Formula & Symmetry & Case & Method & Remark & Result \\
\hline
orthorhombic Si2CN4 & Aea2 & silicon-site rhenium (Re(Si)), Δμ_Re = -0.14 eV, Δμ_Si = -2.98 eV, relative to the elemental phases & r2SCAN with HSE06 band edges & the host itself is unstable; the chemical potentials are unsure; not checked against measurements & formation energy with Fermi level at valence band top (charge +2) -0.25 eV; formation energy with Fermi level at valence band top (charge +1) 0.70 eV; formation energy with Fermi level at valence band top (charge 0) 3.14 eV; formation energy with Fermi level at valence band top (charge -1) 7.10 eV; formation energy with Fermi level at valence band top (charge -2) 11.49 eV; formation energy with Fermi level in mid gap 3.14 eV \\
initially clean Mo(211) after adsorption of 16.5 S atoms per nm² & - & 0.97 nm² supercell & r2SCAN+rVV10 & a rebuilt layer, which a real surface needn't reach; r2SCAN+rVV10's magnetism here may be an artefact & mean Bader charge before the modification (surface Mo bonded to 1 S of the added atoms) 0.08 e; mean Bader charge after the modification (surface Mo bonded to 1 S of the added atoms) 0.17 e; mean length of the intact back bonds to Mo before the modification (surface Mo bonded to 1 S of the added atoms) 2.731 Å; mean length of the intact back bonds to Mo after the modification (surface Mo bonded to 1 S of the added atoms) 2.755 Å \\
bare monoclinic HfO2(-111) & - & one impact of a neutral 50 eV Ar atom, incident at 30° from the normal, on a line that passes 1.97 Å from O 1.0 Å below the top and 0.48 Å from Hf 1.5 Å below the top, slab at 0 K, depths below the host's highest atom, negative above it & r2SCAN molecular dynamics & one trajectory, not a mean & distance from the projectile to its nearest atom (at 27.9 fs) 1.42 Å; distance from the projectile to its nearest atom (at 40.9 fs) 2.47 Å; distance from the projectile to its nearest atom (at 52.3 fs) 3.50 Å; distance from the projectile to its nearest atom (at 58 fs) 3.80 Å; distance from the projectile to its nearest atom (at 69.4 fs) 4.52 Å \\
amorphous ZrF4 model & - & reaction Zr(OCH3)* + F* + Si(CH3)3(OCH3)(g) → Zr(OCH3)2* + SiF(CH3)3(g) at a top Zr atom (originally bonded to 6 F), 1.39 nm² supercell & r2SCAN+rVV10 & not checked against measurements; one site of one small amorphous model & reaction energy of the ligand's uptake -0.33 eV \\
cubic WN & Pm-3m & Nb solute, Δμ_i ≤ 0 and vacancy E_f ≥ 0 as the only bounds on the rich limits, no limits from other compounds & optB86b-vdW on r2SCAN geometries & not checked against measurements; this route is in doubt & equilibrium activation energy of diffusion as an interstitial, from its most stable site (W-rich) 6.80 eV; equilibrium activation energy of diffusion as an interstitial, from its most stable site (N-rich) 7.73 eV \\
amorphous indium gallium zinc oxide with an atomic ratio of In:Ga:Zn = 2:1:1 & - & O atom (of a hydroxyl; neighbours Ga at 1.94 Å (which has 4 O), Zn at 2.19 Å (5 O), Zn at 2.31 Å (4 O); H at 0.973 Å; 0.97 Å from the defect) at interstitial H (charge +1; as a hydroxyl; nearest metals Zn at 2.4 Å, Ga at 2.5 Å, In at 2.7 Å, Zn at 2.8 Å and Ga at 3.1 Å) & r2SCAN with half a core hole & such values missed their lab check; a learned potential made the glass & shift of the onset of the O K-edge absorption (relative to the same atom without the defect) 2.23 eV; shift of the centroid of the O K-edge absorption (relative to the same atom without the defect) 1.08 eV \\
cubic W & Pm-3n & Ti solute & RPBE on r2SCAN geometries & the same calculation in r2SCAN missed its lab check on differences between solutes & equilibrium activation energy of diffusion by vacancies, from its most stable site 6.35 eV \\
polar orthorhombic (Pca21) HfO2 with Y on 12.5% of the cation sites and compensating vacancies on 3.12% of the O sites & - & (001) thin film, in-plane biaxial strain +2%, one Hf28Y4O62 quasirandom supercell, homogeneous ferroelectric switching along the Pbcm path in which O²⁻ penetrates the cation planes & DFT (LDA) & the same calculation in r2SCAN+rVV10 missed its lab check; real films switch at far lower fields & intrinsic coercive field from the path's steepest slope (forward) 18.5 MV/cm; intrinsic coercive field from the path's steepest slope (backward) 28.0 MV/cm \\
InN (P63mc) with Te on 6.25% of the N sites (2.0×10²¹ cm⁻³) & - & periodic array of neutral dopants, at the undoped r2SCAN lattice, no spin-orbit coupling & LAK on r2SCAN geometries & the same calculation in HSE06 missed its lab check & calculated change in the band gap on doping (between the host-like band edges) -0.246 eV \\
orthorhombic Sb2Se3 & Pnma & Si on Se's site, on the 4c site with 3 Sb neighbours at a mean 2.87 Å & r2SCAN+rVV10 with HSE06 band edges & - & zero phonon line (hole capture at charge -2) 0.71 eV; relaxation energy (hole capture at charge -2) 0.29 eV; mean phonon energy (hole capture at charge -2) 12 meV; lower bound on the Huang Rhys factor (hole capture at charge -2) 23.6; classical barrier to nonradiative capture (hole capture at charge -2) 0.16 eV; emission width at 300 K (hole capture at charge -2) 0.29 eV \\
hydroxylated monoclinic ZrO2(-111) surface bearing 4.5 bridging OH per nm² & - & reaction O-H* + ZnEt2 → O-ZnEt* + C2H6 (first ligand exchange), cell area 1.33 nm² & rev-vdW-DF2//r2SCAN+rVV10 & r2SCAN+rVV10 missed its lab check on barriers; a higher saddle may lie on the way; a lower path may exist & activation barrier (from the adsorbed state) 0.97 eV; transition-state energy (relative to the separated reactants) -0.13 eV; reverse barrier (from the adsorbed products) 1.25 eV; overall barrier (largest rise from any state to a later one, desorption included) 0.97 eV \\
amorphous ternary oxide containing gallium and zinc in a mole ratio of 2 to 1 & - & O atom (bonded to 2 Ga and 2 Zn; 2.95 Å from the defect) at an O vacancy holding one H (charge -1; as H on metal; the missing O was bonded to 3 Ga; nearest metals Ga at 1.2 Å, Ga at 1.8 Å, Ga at 2.8 Å, Ga at 2.9 Å and Zn at 3.5 Å) & DFT (r2SCAN) & such values missed their lab check; a learned potential made the glass; metals trap two of the electrons & quadrupole coupling C_Q of ¹⁷O 1.69 MHz; field-gradient asymmetry η 0.73 \\